DFT results

PbZnSeTe (P3m1), sheet, 3 layers by HSEsol (remark: doubtful) -> CBM depth below vacuum 4.54 eV
IrWO5 (Amm2), N_O center (next to 2 Ir and 1 W), on 1 of 20 sublattice sites by GGA-PBEsol -> electronic density of states near the Fermi level (within about 0.4 eV) 0.262 states/eV per atom